neon–strontium neutral-atom pair in isolation, most stable electronic state found, E = 0 for the dissociated atoms
functional: scalar-relativistic LDA
remark: not checked against measurements
interaction potential at an internuclear distance of 3 Å: 0.026 eV
interaction potential at an internuclear distance of 3.25 Å: -0.002 eV
interaction potential at an internuclear distance of 3.5 Å: -0.017 eV

sulfur–copper neutral-atom pair in isolation, most stable electronic state found, E = 0 for the dissociated atoms
functional: scalar-relativistic MP2
remark: not checked against measurements
interaction potential at an internuclear distance of 0.2 Å: 8813.3 eV
interaction potential at an internuclear distance of 0.25 Å: 5507.8 eV
interaction potential at an internuclear distance of 0.35 Å: 2405.8 eV
interaction potential at an internuclear distance of 0.4 Å: 1670.1 eV
interaction potential at an internuclear distance of 0.45 Å: 1202.4 eV
interaction potential at an internuclear distance of 0.5 Å: 893.4 eV

neon–niobium neutral-atom pair in isolation, most stable electronic state found, E = 0 for the dissociated atoms
functional: scalar-relativistic Hartree-Fock
remark: not checked against measurements
interaction potential at an internuclear distance of 1.8 Å: 2.582 eV
interaction potential at an internuclear distance of 2 Å: 1.132 eV
interaction potential at an internuclear distance of 2.2 Å: 0.552 eV
interaction potential at an internuclear distance of 2.4 Å: 0.312 eV
interaction potential at an internuclear distance of 2.6 Å: 0.200 eV

fluorine–zinc neutral-atom pair in isolation, most stable electronic state found, E = 0 for the dissociated atoms
functional: scalar-relativistic Hartree-Fock
remark: not checked against measurements
interaction potential at an internuclear distance of 1 Å: 37.70 eV
interaction potential at an internuclear distance of 1.1 Å: 21.02 eV
interaction potential at an internuclear distance of 1.2 Å: 10.84 eV
interaction potential at an internuclear distance of 1.3 Å: 4.792 eV
interaction potential at an internuclear distance of 1.4 Å: 1.305 eV
interaction potential at an internuclear distance of 1.5 Å: -0.617 eV

iodine–iridium neutral-atom pair in isolation, most stable electronic state found, E = 0 for the dissociated atoms
functional: scalar-relativistic Hartree-Fock
remark: not checked against measurements; lacks spin-orbit coupling, which matters here
interaction potential at an internuclear distance of 2 Å: 2.908 eV
interaction potential at an internuclear distance of 2.2 Å: 0.013 eV

an isolated pair of neutral C and Ca atoms, lowest electronic state found, relative to the separate atoms
functional: scalar-relativistic r²SCAN
remark: not checked against measurements
interaction potential at an internuclear distance of 0.1 Å: 8947.0 eV
interaction potential at an internuclear distance of 0.125 Å: 6294.1 eV
interaction potential at an internuclear distance of 0.15 Å: 4658.5 eV
interaction potential at an internuclear distance of 0.2 Å: 2781.6 eV
interaction potential at an internuclear distance of 0.25 Å: 1765.7 eV
interaction potential at an internuclear distance of 0.3 Å: 1171.9 eV

cesium–thallium neutral-atom pair in isolation, most stable electronic state found, E = 0 for the dissociated atoms
functional: scalar-relativistic PBE0
remark: not checked against measurements
interaction potential at an internuclear distance of 0.4 Å: 9321.9 eV
interaction potential at an internuclear distance of 0.45 Å: 6550.7 eV
interaction potential at an internuclear distance of 0.5 Å: 4764.0 eV
interaction potential at an internuclear distance of 0.6 Å: 2668.6 eV
interaction potential at an internuclear distance of 0.7 Å: 1554.9 eV
interaction potential at an internuclear distance of 0.8 Å: 954.2 eV

indium–platinum neutral-atom pair in isolation, most stable electronic state found, E = 0 for the dissociated atoms
functional: scalar-relativistic ωB97M-V
remark: not checked against measurements; lacks spin-orbit coupling, which matters here
interaction potential at an internuclear distance of 1.8 Å: 5.865 eV
interaction potential at an internuclear distance of 2 Å: -0.034 eV
interaction potential at an internuclear distance of 2.2 Å: -2.240 eV

ruthenium–osmium neutral-atom pair in isolation, most stable electronic state found, E = 0 for the dissociated atoms
functional: scalar-relativistic MP2
remark: not checked against measurements; lacks spin-orbit coupling, which matters here
interaction potential at an internuclear distance of 1.1 Å: 139.4 eV
interaction potential at an internuclear distance of 1.2 Å: 82.13 eV
interaction potential at an internuclear distance of 1.3 Å: 46.65 eV
interaction potential at an internuclear distance of 1.4 Å: 24.77 eV

an isolated pair of neutral K and Ge atoms, lowest electronic state found, relative to the separate atoms
functional: scalar-relativistic PBE0
remark: not checked against measurements
interaction potential at an internuclear distance of 1.1 Å: 70.48 eV
interaction potential at an internuclear distance of 1.2 Å: 47.27 eV
interaction potential at an internuclear distance of 1.3 Å: 31.86 eV
interaction potential at an internuclear distance of 1.4 Å: 21.68 eV
interaction potential at an internuclear distance of 1.5 Å: 14.91 eV
interaction potential at an internuclear distance of 1.6 Å: 10.37 eV

hydrogen–lutetium neutral-atom pair in isolation, most stable electronic state found, E = 0 for the dissociated atoms
functional: scalar-relativistic ωB97M-V
remark: not checked against measurements
interaction potential at an internuclear distance of 0.7 Å: 40.78 eV
interaction potential at an internuclear distance of 0.8 Å: 24.53 eV
interaction potential at an internuclear distance of 0.9 Å: 14.88 eV
interaction potential at an internuclear distance of 1 Å: 8.802 eV
interaction potential at an internuclear distance of 1.1 Å: 4.769 eV
interaction potential at an internuclear distance of 1.2 Å: 2.003 eV

an isolated pair of neutral N and V atoms, lowest electronic state found, relative to the separate atoms
functional: scalar-relativistic CCSD(T)
remark: not checked against measurements
interaction potential at an internuclear distance of 0.1 Å: 11621.6 eV
interaction potential at an internuclear distance of 0.125 Å: 8130.6 eV
interaction potential at an internuclear distance of 0.15 Å: 5959.3 eV
interaction potential at an internuclear distance of 0.2 Å: 3455.2 eV
interaction potential at an internuclear distance of 0.25 Å: 2145.6 eV
interaction potential at an internuclear distance of 0.3 Å: 1413.9 eV

vanadium–xenon neutral-atom pair in isolation, most stable electronic state found, E = 0 for the dissociated atoms
functional: scalar-relativistic LDA
remark: not checked against measurements
interaction potential at an internuclear distance of 1.3 Å: 53.15 eV
interaction potential at an internuclear distance of 1.4 Å: 36.33 eV
interaction potential at an internuclear distance of 1.5 Å: 24.71 eV
interaction potential at an internuclear distance of 1.6 Å: 16.67 eV
interaction potential at an internuclear distance of 1.8 Å: 7.259 eV
interaction potential at an internuclear distance of 2 Å: 2.826 eV

yttrium–lead neutral-atom pair in isolation, most stable electronic state found, E = 0 for the dissociated atoms
functional: scalar-relativistic PBE0
remark: not checked against measurements; lacks spin-orbit coupling, which matters here
interaction potential at an internuclear distance of 1.8 Å: 12.15 eV
interaction potential at an internuclear distance of 2 Å: 4.710 eV
interaction potential at an internuclear distance of 2.2 Å: 1.155 eV
interaction potential at an internuclear distance of 2.4 Å: -0.557 eV
interaction potential at an internuclear distance of 2.6 Å: -1.443 eV

strontium–technetium neutral-atom pair in isolation, most stable electronic state found, E = 0 for the dissociated atoms
functional: scalar-relativistic MP2
remark: not checked against measurements; less sure, as one determinant describes the pair poorly
interaction potential at an internuclear distance of 2 Å: 1.416 eV
interaction potential at an internuclear distance of 2.2 Å: 0.317 eV

sulfur–indium neutral-atom pair in isolation, most stable electronic state found, E = 0 for the dissociated atoms
functional: scalar-relativistic MP2
remark: not checked against measurements
interaction potential at an internuclear distance of 0.25 Å: 8334.0 eV
interaction potential at an internuclear distance of 0.3 Å: 5562.1 eV
interaction potential at an internuclear distance of 0.35 Å: 3838.7 eV
interaction potential at an internuclear distance of 0.4 Å: 2688.4 eV
interaction potential at an internuclear distance of 0.5 Å: 1435.5 eV
interaction potential at an internuclear distance of 0.6 Å: 842.8 eV

sulfur–bismuth neutral-atom pair in isolation, most stable electronic state found, E = 0 for the dissociated atoms
functional: scalar-relativistic PBE0
remark: not checked against measurements
interaction potential at an internuclear distance of 0.3 Å: 7807.7 eV
interaction potential at an internuclear distance of 0.35 Å: 5282.6 eV
interaction potential at an internuclear distance of 0.4 Å: 3684.9 eV
interaction potential at an internuclear distance of 0.45 Å: 2631.4 eV
interaction potential at an internuclear distance of 0.5 Å: 1925.2 eV
interaction potential at an internuclear distance of 0.6 Å: 1103.3 eV

selenium–antimony neutral-atom pair in isolation, most stable electronic state found, E = 0 for the dissociated atoms
functional: scalar-relativistic MP2
remark: not checked against measurements
interaction potential at an internuclear distance of 0.35 Å: 7012.0 eV
interaction potential at an internuclear distance of 0.8 Å: 523.6 eV
interaction potential at an internuclear distance of 0.9 Å: 319.4 eV
interaction potential at an internuclear distance of 1 Å: 199.4 eV
interaction potential at an internuclear distance of 1.1 Å: 128.0 eV
interaction potential at an internuclear distance of 1.2 Å: 83.75 eV

an isolated pair of neutral Br and Rh atoms, lowest electronic state found, relative to the separate atoms
functional: scalar-relativistic ωB97M-V
remark: not checked against measurements
interaction potential at an internuclear distance of 1.5 Å: 15.05 eV
interaction potential at an internuclear distance of 1.6 Å: 8.192 eV
interaction potential at an internuclear distance of 1.8 Å: 0.928 eV
interaction potential at an internuclear distance of 2 Å: -1.982 eV
interaction potential at an internuclear distance of 2.2 Å: -3.101 eV

beryllium–cadmium neutral-atom pair in isolation, most stable electronic state found, E = 0 for the dissociated atoms
functional: scalar-relativistic Hartree-Fock
remark: not checked against measurements
interaction potential at an internuclear distance of 0.4 Å: 777.3 eV
interaction potential at an internuclear distance of 0.45 Å: 567.6 eV
interaction potential at an internuclear distance of 0.5 Å: 427.1 eV
interaction potential at an internuclear distance of 0.6 Å: 257.3 eV
interaction potential at an internuclear distance of 0.7 Å: 158.9 eV
interaction potential at an internuclear distance of 0.8 Å: 97.29 eV

chlorine–germanium neutral-atom pair in isolation, most stable electronic state found, E = 0 for the dissociated atoms
functional: scalar-relativistic MP2
remark: not checked against measurements
interaction potential at an internuclear distance of 0.9 Å: 132.5 eV
interaction potential at an internuclear distance of 1 Å: 87.17 eV
interaction potential at an internuclear distance of 1.1 Å: 56.87 eV
interaction potential at an internuclear distance of 1.2 Å: 36.04 eV
interaction potential at an internuclear distance of 1.3 Å: 21.82 eV
interaction potential at an internuclear distance of 1.4 Å: 12.27 eV

magnesium–cadmium neutral-atom pair in isolation, most stable electronic state found, E = 0 for the dissociated atoms
functional: scalar-relativistic CCSD(T)
remark: not checked against measurements
interaction potential at an internuclear distance of 1.1 Å: 66.79 eV
interaction potential at an internuclear distance of 1.2 Å: 43.88 eV
interaction potential at an internuclear distance of 1.3 Å: 29.66 eV
interaction potential at an internuclear distance of 1.4 Å: 20.64 eV
interaction potential at an internuclear distance of 1.5 Å: 14.70 eV
interaction potential at an internuclear distance of 1.6 Å: 10.63 eV

zirconium–gold neutral-atom pair in isolation, most stable electronic state found, E = 0 for the dissociated atoms
functional: scalar-relativistic LDA
remark: not checked against measurements
interaction potential at an internuclear distance of 0.8 Å: 677.0 eV
interaction potential at an internuclear distance of 0.9 Å: 407.0 eV
interaction potential at an internuclear distance of 1 Å: 248.8 eV
interaction potential at an internuclear distance of 1.1 Å: 154.5 eV
interaction potential at an internuclear distance of 1.2 Å: 96.85 eV
interaction potential at an internuclear distance of 1.3 Å: 60.83 eV

zinc–krypton neutral-atom pair in isolation, most stable electronic state found, E = 0 for the dissociated atoms
functional: scalar-relativistic MP2
remark: not checked against measurements
interaction potential at an internuclear distance of 0.35 Å: 4743.2 eV
interaction potential at an internuclear distance of 0.4 Å: 3301.1 eV
interaction potential at an internuclear distance of 0.45 Å: 2374.4 eV
interaction potential at an internuclear distance of 0.5 Å: 1730.9 eV
interaction potential at an internuclear distance of 0.6 Å: 980.3 eV
interaction potential at an internuclear distance of 0.7 Å: 558.6 eV

sodium–argon neutral-atom pair in isolation, most stable electronic state found, E = 0 for the dissociated atoms
functional: scalar-relativistic CCSD(T)
remark: not checked against measurements
interaction potential at an internuclear distance of 2.6 Å: 0.247 eV
interaction potential at an internuclear distance of 2.8 Å: 0.158 eV
interaction potential at an internuclear distance of 3 Å: 0.106 eV
interaction potential at an internuclear distance of 3.25 Å: 0.064 eV

chlorine–selenium neutral-atom pair in isolation, most stable electronic state found, E = 0 for the dissociated atoms
functional: scalar-relativistic LDA
remark: not checked against measurements
interaction potential at an internuclear distance of 0.2 Å: 10733.1 eV
interaction potential at an internuclear distance of 0.25 Å: 6580.3 eV
interaction potential at an internuclear distance of 0.3 Å: 4260.6 eV
interaction potential at an internuclear distance of 0.35 Å: 2908.7 eV
interaction potential at an internuclear distance of 0.4 Å: 2080.8 eV
interaction potential at an internuclear distance of 0.45 Å: 1535.4 eV

sodium–manganese neutral-atom pair in isolation, most stable electronic state found, E = 0 for the dissociated atoms
functional: scalar-relativistic Hartree-Fock
remark: not checked against measurements
interaction potential at an internuclear distance of 0.15 Å: 9546.7 eV
interaction potential at an internuclear distance of 0.2 Å: 5434.6 eV
interaction potential at an internuclear distance of 0.25 Å: 3409.4 eV
interaction potential at an internuclear distance of 0.3 Å: 2310.1 eV
interaction potential at an internuclear distance of 0.35 Å: 1602.6 eV
interaction potential at an internuclear distance of 0.4 Å: 1105.7 eV

hydrogen–argon neutral-atom pair in isolation, most stable electronic state found, E = 0 for the dissociated atoms
functional: scalar-relativistic r²SCAN
remark: not checked against measurements
interaction potential at an internuclear distance of 0.6 Å: 40.05 eV
interaction potential at an internuclear distance of 0.7 Å: 23.86 eV
interaction potential at an internuclear distance of 0.8 Å: 14.87 eV
interaction potential at an internuclear distance of 0.9 Å: 9.752 eV
interaction potential at an internuclear distance of 1 Å: 6.706 eV
interaction potential at an internuclear distance of 1.1 Å: 4.812 eV

tungsten–rhenium neutral-atom pair in isolation, most stable electronic state found, E = 0 for the dissociated atoms
functional: scalar-relativistic r²SCAN
remark: not checked against measurements; lacks spin-orbit coupling, which matters here
interaction potential at an internuclear distance of 1.8 Å: -1.721 eV
interaction potential at an internuclear distance of 2 Å: -3.608 eV

an isolated pair of neutral Be and Cr atoms, lowest electronic state found, relative to the separate atoms
functional: scalar-relativistic LDA
remark: not checked against measurements
interaction potential at an internuclear distance of 0.3 Å: 892.4 eV
interaction potential at an internuclear distance of 0.35 Å: 609.3 eV
interaction potential at an internuclear distance of 0.4 Å: 432.3 eV
interaction potential at an internuclear distance of 0.45 Å: 317.4 eV
interaction potential at an internuclear distance of 0.5 Å: 239.0 eV
interaction potential at an internuclear distance of 0.6 Å: 139.9 eV

nickel–hafnium neutral-atom pair in isolation, most stable electronic state found, E = 0 for the dissociated atoms
functional: scalar-relativistic LDA
remark: not checked against measurements
interaction potential at an internuclear distance of 0.3 Å: 10939.1 eV
interaction potential at an internuclear distance of 0.35 Å: 7212.4 eV
interaction potential at an internuclear distance of 0.4 Å: 4848.1 eV
interaction potential at an internuclear distance of 0.45 Å: 3363.4 eV
interaction potential at an internuclear distance of 0.5 Å: 2399.8 eV
interaction potential at an internuclear distance of 0.6 Å: 1281.5 eV

potassium–krypton neutral-atom pair in isolation, most stable electronic state found, E = 0 for the dissociated atoms
functional: scalar-relativistic Hartree-Fock
remark: not checked against measurements
interaction potential at an internuclear distance of 0.6 Å: 738.1 eV
interaction potential at an internuclear distance of 0.7 Å: 465.8 eV
interaction potential at an internuclear distance of 0.8 Å: 311.1 eV
interaction potential at an internuclear distance of 0.9 Å: 212.1 eV
interaction potential at an internuclear distance of 1 Å: 145.0 eV
interaction potential at an internuclear distance of 1.1 Å: 101.2 eV